Computed values

* InP containing 1×10¹³ Cd atoms/cm³ and strained by +0.5%: VASP (PBEsol) (remark: the next with an even envelope) splitting ΔE to the next level 20.6 meV
* GaP:Zn ([Zn] = 1×10¹⁷ cm⁻³, ε = +0.19%): VASP (r2SCAN) (remark: the next with an even envelope) splitting ΔE to the next level 10.4 meV